Ga4Te2SeS [P3m1] was studied in r²SCAN+rVV10 (remark: doubtful: it includes the strain energy of another functional's geometry), where its formation energy equals -0.5 eV/atom.

Within GGA-PBE, orthorhombic Ti₂TaVO₈ [No. 25] (remark: doubtful: it includes the strain energy of another functional's geometry) is found to have a formation energy of -2.8 eV/atom.

Within SCAN, orthorhombic Si₃Ge₂C₃ [No. 35] is found to have a formation energy of 0.4 eV/atom.

NbMoCo2Si2 [Pmn21] was studied in LDA, where its formation energy equals -0.7 eV/atom.

Within PBE+D4, monoclinic CdZn₄O₅ [No. 8] (remark: doubtful: it includes the strain energy of another functional's geometry) is found to have a formation energy of -1.4 eV/atom.

Within r²SCAN+rVV10, monoclinic TaVO₅ [No. 11] is found to have a formation energy of -2.8 eV/atom.

Within GGA-PBEsol, rhombohedral Na₂Cd₃SeS₃ [No. 160] is found to have a formation energy of -0.7 eV/atom.

triclinic Hf₂ZrSnO₈ [No. 1] was studied in MACE-MPA-0 (machine-learned potential), where its formation energy equals -3.2 eV/atom.